DFT results

DFT-HSE06 predicts that an AlFe$_{2}$(110) slab [I4$_{1}$/amd] (7.6 Å thick film) has a density of states within about 0.2 eV of the Fermi level of 0.307 states/eV per atom, a spin polarisation near the Fermi level of -13.84 % and a largest spin moment on one atom of 3.113 μB. DFT-PBEsol predicts that ScInO$_{3}$ [R3m] has a volume of 12.8 Å³ per atom. DFT-r2SCAN predicts that Ge substituting for As (site 4 of 4) in Ga7PAs4Sb2 [Imm2] (1 in 8) has a calculated widest gap near the Fermi level of 0.517 eV and a calculated gap between filled and empty levels of 0.000 eV. DFT-PBEsol gives MoTaN [R3m] an energy of formation of -0.60 eV per atom. HSE03 gives an AgBa$_{2}$SbO$_{6}$(100) slab [I4/m] (8.4 Å thick film) (remark: doubtful: it includes the strain energy of another functional's geometry) a surface energy of 0.95 J/m². DFT-r2SCAN predicts that a ZnSb$_{2}$(001) slab [P2$_{1}$/c] (12.9 Å thick film) has a surface energy of 0.51 J/m². TPSS gives the (010) surface of SnSi6C [Cm] (9.1 Å film) (remark: doubtful: it includes the strain energy of another functional's geometry) a surface energy of 0.90 J/m². LC-ωPBE predicts that Fe substituting for Ir in Mg2IrInO6 [R3] (1 in 4) (remark: not the ground state) has a calculated widest gap near the Fermi level of 6.732 eV, a calculated gap between filled and empty levels of 6.732 eV, a net spin moment of the cell of 9 μB and a largest spin moment on one atom of 2.704 μB. DFT-r2SCAN gives a neutral Sb vacancy (3-fold site) in a sheet of Sb2S3 (30-atom cell) a height between the outermost atoms of 5.150 Å, a mean outward shift of the defect site's first shell of neighbours of 0.362 Å and a largest shift of a host atom of 1.173 Å. DFT-PBEsol predicts that Ga$_{2}$CuSc$_{2}$ [P4/mbm] has an energy of formation of -0.53 eV per atom. mBEEF gives the (110) surface of Y3PdCu2 [P4/mmm] (4.9 Å film) (remark: doubtful: it includes the strain energy of another functional's geometry) a surface energy of 1.00 J/m². DFT-r2SCAN predicts that the (10-10) surface of TaReSi [P-62m] (11.8 Å film) has a work function of 4.64 eV. DFT-r2SCAN predicts that a TlHgCsCl$_{6}$(11-20) slab [P312] (13.7 Å thick film) has a surface energy of 0.09 J/m². rev-vdW-DF2 gives a sheet of Pt$_{2}$TaS$_{3}$Se$_{3}$ [Cm] (1L) (remark: doubtful) a work function of 4.62 eV. DFT-PBEsol gives an In$_{4}$Au$_{5}$Co(010) slab [Cm] (8.8 Å thick film) a work function of 4.54 eV. r2SCAN+D3(BJ) predicts that a sheet of Sn$_{3}$S$_{4}$Se$_{2}$ [R3] (3 ML) has a hole mass (harmonic mean over directions) of 0.530 m_e.